| Compound | Space group | Case | Method | Result |
|---|---|---|---|---|
| GaSe | P63/mmc | started as NiAs type | PBE+D3(BJ) | density of electronic states g(E) within roughly 0.2 eV on either side of the Fermi level 0.287 states/eV per atom; ⟨v_F⟩ 8.297 10⁵ m/s; energy difference ΔE with respect to the P-6m2 phase 173.4 meV/atom |
| TaCuAl2 | I4/mmm | - | PBEsol | density of electronic states g(E) within roughly 0.2 eV on either side of the Fermi level 1.194 states/eV per atom; ⟨v_F⟩ 2.553 10⁵ m/s |
| CdAs | F-43m | - | LAK | density of electronic states g(E) within roughly 0.2 eV on either side of the Fermi level 0.857 states/eV per atom; ⟨v_F⟩ 5.426 10⁵ m/s |
| GeSi3C3Sn | Pmm2 | -3% uniaxial strain along [100] | TPSS | density of electronic states g(E) within roughly 0.2 eV on either side of the Fermi level 0.157 states/eV per atom |